Within r²SCAN, LaRu [Pm-3m] (in the YRu lattice) is found to have a density of states within about 0.2 eV of the Fermi level of 0.660 states/eV per atom, a mean Fermi velocity of 6.313 10⁵ m/s, a Drude plasma energy (mean over directions) of 6.266 eV and a resistivity times mean free path, ρλ (mean over directions) of 8.590 10⁻¹⁶ Ω m².
Within r²SCAN, Mg₃Zn₃S₂Te₃Se [Cm] is found to have a volume of 26.4 Å³ per atom.
Within SevenNet-l3i5 (machine-learned potential), TiAg₂Au [Fmmm] is found to have a volume of 17.7 Å³ per atom.
Within r²SCAN, delafossite ScCuO₂ [R-3m] (-0.8% [1-100] uniaxial strain) (remark: without LO-TO splitting) is found to have a highest zone-center phonon of 701 cm⁻¹.
Within HSE06, SbGa3P3As [R3m] is found to have a density of states within about 0.2 eV of the Fermi level of 0.228 states/eV per atom.
Within optB88-vdW, rock-salt BaO [Fm-3m] (+2.4% equibiaxial strain in (001)) is found to have an energy relative to the unstrained cell of 10.83 meV/atom and a mean in-plane stress, positive in tension of 3.138 GPa.
Within r²SCAN, NaYW₂O₈ [I-4] (remark: doubtful) is found to have a hole mass (harmonic mean over directions) of 2.193 m_e.
Within HSE06, HfTiN2O [I4mm] is found to have a lattice constant a of 3.872 Å, a lattice constant c of 10.41 Å, a density of 5.753 g/cm³, a mean distance to the nearest neighbour of 1.920 Å and a mean distance from O to its 2 nearest neighbours of 1.871 Å.
Eu₂CdBi₂ [Cmc2₁] was studied in PBEsol+SOC, where its magnetic moment equals 2.78 μB per atom.
ordered ZrS₀.₅Se₁.₅ [P1] was studied in HSEsol+SOC, where its theoretical band gap equals 0.89 eV.
ordered Ga₀.₇₅Al₀.₂₅As₀.₇₅Sb₀.₂₅ [R3m] (+1.2% [0001]/[1-100] shear strain) was studied in GGA-PBEsol (remark: without LO-TO splitting), where its highest zone-center phonon equals 337 cm⁻¹.
Within r²SCAN, Mg2SnGeP4 [I-4] is found to have a hole mass (harmonic mean over directions) of 0.337 m_e.
Tl₂PBi [I-42d] was studied in PET-OMAD-S (machine-learned potential) (remark: without LO-TO splitting), where its highest zone-center phonon equals 266 cm⁻¹.
Within PBEsol on HSE06 bands + spin-orbit coupling, ZnSiN₂ [R3m] (pressure: 15 GPa) is found to have an electron mobility at 300 K (mean over directions) of 307.8 cm²/(V s), an electron mobility at 300 K (in the basal plane) of 343.9 cm²/(V s) and an electron mobility at 300 K (along c) of 235.4 cm²/(V s).
Within rSCAN, ZrTi2Pt3Si3 [P3m1] (remark: doubtful: it includes the strain energy of another functional's geometry) is found to have a formation energy of -1.03 eV per atom.
Within WC, WPt2 [Cmcm] is found to have a density of states within about 0.2 eV of the Fermi level of 0.431 states/eV per atom.
Within r²SCAN+D3(BJ)-ATM, MgCdZnS₃ [Cm] is found to have a hole mass (harmonic mean over directions) of 0.537 m_e.
SnPtMo₂S₈ [P-6m2] was studied in r²SCAN+D3(BJ), where its formation energy equals -0.49 eV per atom.
RbSnInBr₄Cl₂ [C2] (-1.6% equibiaxial strain in (001)) was studied in HSE06, where its theoretical smallest direct gap equals 3.346 eV.
KH₂I [P2₁/m] was studied in r²SCAN+D3(BJ), where its lattice constant a equals 4.866 Å and its lattice constant b equals 4.989 Å.
ScInS₂ [R-3m] was studied in MACE-MPA-0 (machine-learned potential), where its shear modulus (Hill average) equals 22.72 GPa, its Young's modulus (Hill average) equals 56.89 GPa, its elastic constant C11 equals 75.74 GPa, its elastic constant C12 equals 18.13 GPa, its elastic constant C13 equals 18.35 GPa and its elastic constant C33 equals 83.31 GPa.
CoAl₃ [P6₃/mmc] was studied in LDA, where its formation energy equals -0.45 eV per atom. Experiment gives CoAl3 (phase not stated) a formation enthalpy of -36.4 kcal/mol (298 K).
Mg₆Se₅S [P-62m] was studied in r²SCAN, where its hole mass (harmonic mean over directions) equals 0.502 m_e, its highest zone-centre vibration of the computed cell equals 381.3 cm⁻¹ and its energy of mixing from MgSe and MgS in the P63/mmc structure equals 6.273 meV/atom.
Within GW (G0W0 from PBE), Ga₅B₃P₈ [R3m] (in the Ga₅B₃As₈ lattice) is found to have a theoretical smallest direct gap of 1.380 eV.